{"formula": "Pt₃Sn₄", "sg": "#12", "xc": "DFT (PBEsol)", "bulk modulus [GPa]": 119}
{"formula": "(010) BaMo₂F₈ surface", "sg": "#71", "case": "12.5 Å slab", "xc": "DFT (r2SCAN)", "remark": "not the ground state", "magnetic moment [μB per atom]": 0.55}